Computed values

| formula | symmetry | case | functional | remark | result |
|---|---|---|---|---|---|
| clean (110) surface of tungsten | - | reaction Ru(EtCp)2 → Ru(EtCp)* + EtCp* (Ru(EtCp)2 = bis(ethylcyclopentadienyl)ruthenium) at a full inhibitor layer of butanethiol (bound by BuSH → C4H9* + S* + ½ H2; 2.7 per nm²), 10 Pa gas pressure, 1.48 nm² cell | transition-state theory on optB88-vdW//r2SCAN+rVV10 | not checked against measurements; a structure isn't fully relaxed; from a constrained structure, not a true saddle; the final products' energy is unknown; the inhibitors move aside, over an unknown barrier; with estimated vibrations | log10 of the net rate per site in s⁻¹, ignoring competing reactions (150 °C) -37.0; log10 of the net rate per site in s⁻¹, ignoring competing reactions (250 °C) -30.3; log10 of the net rate per site in s⁻¹, ignoring competing reactions (350 °C) -25.7 |
| a-Si3N4 surface bearing 4.3 NH2 groups and 4.3 NH groups per nm² | - | reaction N-[C3H7Cl2Si]* + MoCl5 → N-MoCl4* + [C3H7Cl2Si]Cl at a full inhibitor layer of trichloro(propyl)silane (bound by Si(nPr)Cl3 + H* → SiC3H7Cl2* + HCl; 2.6 per nm²), less one molecule per cell,, simulation cell cross-section 1.16 nm² | optB88-vdW//r2SCAN+rVV10 | not checked against measurements; from a constrained structure, not a true saddle; its edge-sharing tetrahedra may be unusually reactive; one patch of a glass that a learned potential made; the slab has a lower form | transition-state energy (relative to the separated reactants) 1.70 eV; activation barrier (from the adsorbed state) 2.52 eV |
| elemental silicon | Fd-3m | (111)[11-2] shear test under a steady hydrostatic tensile preload of 2 GPa, otherwise free to deform, stress and strain zeroed after preloading | r²SCAN | - | stiffness of the softest long-wavelength acoustic wave (at 28% shear strain) 11.8 GPa |
| ZrSiO4 | I41/amd | vacancy of Si, charge -3, spin 1/2, about Cs symmetry, nucleus: Zr with 8 O at 2.06 to 2.27 Å, 2.06 Å from the atom with the most spin | r2SCAN on HSE06 geometries | this charge is never the stable one; the isotropic part is numerically unsure by about 3 MHz; the isotropic part lacks core polarization; in a test radical the isotropic part was over 25% off the all-electron value | isotropic ⁹¹Zr hyperfine coupling a 2.79 MHz |
| amorphous indium gallium zinc oxide with an atomic ratio of In:Ga:Zn = 10:1:1 | - | O atom (bonded to 3 In and 1 Ga at 1.91 to 2.47 Å), no defects, quench #2 | r2SCAN with semicore states | such values missed their lab check; a learned potential made the glass | quadrupole coupling C_Q of ¹⁷O 2.37 MHz |
| two-atom system of uncharged Li and B in free space | - | lowest state found, referenced to the free atoms | scalar-relativistic PBE0 | not checked against measurements | interaction energy (1.2 Å apart) 3.481 eV; interaction energy (1.3 Å apart) 2.025 eV; interaction energy (1.4 Å apart) 0.957 eV; interaction energy (1.5 Å apart) 0.204 eV; interaction energy (1.6 Å apart) -0.303 eV; interaction energy (1.8 Å apart) -0.983 eV |
| Ga2O3 in the amorphous phase | - | O atom (bonded to 4 Ga; 3.06 Å from the defect) at an O vacancy (charge 0; the missing O was bonded to 3 Ga; nearest metals Ga at 1.3 Å, Ga at 1.8 Å, Ga at 1.9 Å, Ga at 3.2 Å and Ga at 3.4 Å) | HSE06 on r2SCAN geometries | such values missed their lab check; a learned potential made the glass; includes a lasting rearrangement of the glass | quadrupole coupling C_Q of ¹⁷O 3.44 MHz |
| wurtzite ZnO doped with 16.7% Cd on the cation sites | - | relaxed lattice parameters and positions (zero stress), one Zn40Cd8O48 SQS, no configurational averaging | LDA | the same calculation in r2SCAN+rVV10 missed its lab check; the gap is narrow, which makes responses unsure | optical permittivity perpendicular to c 5.91; optical permittivity along c 5.84 |
| hybrid organosilica glass (SiCOH) with CH2 substituted for one in four bridging oxygens (simulation cell Si32C16O48H32) | - | one HF molecule, lowest-energy site in one cell, centered 2.44 Å from the nearest atom of the pristine glass, shortest contact H–O 1.61 Å | PBE0-D3(BJ) on r2SCAN+rVV10 geometries | not checked against measurements; the glass is a bond-switching model | solution energy (from the free gas, negative if bound) -0.57 eV |
| O2* → 2 O* on acac-precovered Rh(111) (1.9 acac/nm²) | - | 1.57 nm² cell, acac: acetylacetonate | optB88-vdW//rev-vdW-DF2 | the same calculation in rev-vdW-DF2 missed its lab check on clean surfaces' barriers; the clean surface's value is doubtful; the clean surface's cell may differ in width | energy of the transition state less that on the clean surface, both relative to the gas -0.15 eV |
| gaseous Rh(O)H2 | - | name: dihydridooxorhodium | binary-encounter-Bethe (BEB) theory on Hartree-Fock orbitals with an ωB97M-V threshold | not checked against measurements; Hartree-Fock's electronic state may differ from DFT's | total electron-impact ionization cross section at 10 eV 0.0220 Å²; total electron-impact ionization cross section at 12 eV 0.142 Å²; total electron-impact ionization cross section at 15 eV 0.759 Å²; total electron-impact ionization cross section at 20 eV 2.27 Å²; total electron-impact ionization cross section at 30 eV 4.45 Å²; total electron-impact ionization cross section at 50 eV 6.33 Å² |
| amorphous HfO2 with 6.7 OH per nm² | - | reaction Hf(NMe2)4 → Hf(NMe2)3* + NMe2* (Hf(NMe2)4 = tetrakis(dimethylamido)hafnium), 1.19 nm² cell, gas at 10 Pa | transition-state theory on r2SCAN+rVV10 | this method missed its lab check on sticking probabilities; crowded by its periodic images; includes a rearrangement of the surface; one patch of a glass that a learned potential made; the product can fall back, so it assumes a further step that takes 1 s; with estimated vibrations | log10 of the net rate per site in s⁻¹, ignoring competing reactions (150 °C) -11.5; log10 of the net rate per site in s⁻¹, ignoring competing reactions (250 °C) -10.0; log10 of the net rate per site in s⁻¹, ignoring competing reactions (350 °C) -11.6; log10 of the net rate per site in s⁻¹, ignoring competing reactions (450 °C) -12.9 |